DFT results

Ba₂O₆YZr (C2/m), Cl_O center (5-fold site), sublattice concentration 1/18 by DFT (r2SCAN) -> DOS within ~0.4 eV of E_F 0.756 states/eV per atom
Ag₂CaSr₂ (P4/mbm), La_Sr center, sublattice concentration 1/12 by hybrid DFT (HSE06) -> DOS within ~0.4 eV of E_F 0.612 states/eV per atom